First-principles data

| Crystal | Case | Method | Remark | Initial-state ΔBE(O 1s) vs. the O mean in the defect-free film [eV] | Initial-state O 1s core-level binding energy shift relative to the same atom in the defect-free structure [eV] |
|---|---|---|---|---|---|
| InGaZnO<sub>4</sub> in a low-density amorphous state at 5.24 g/cm³ | O atom (bonded to 3 Zn; 2.94 Å from the defect) at an O vacancy holding one H (charge -1; as H on metal; the missing O was bonded to 1 In, 1 Ga and 1 Zn; nearest metals Ga at 1.8 Å, Zn at 2.1 Å, In at 2.3 Å, Zn at 2.9 Å and Zn at 3.2 Å) | r2SCAN | not checked against measurements; a learned potential made the glass; it may ionize in a larger cell; metals trap two of the electrons, and in HSE06 such forms are almost never as stable as charge +1; without the cell's charged background, about 0.2 eV higher per unit of positive charge; with the core hole its sign may differ | -0.28 | 0.15 |